EAM (force field) predicts that a (110)-oriented Ti₂MoFe surface (P4/mmm) (8.5 Å film) has a surface energy γ of 1.7 J/m².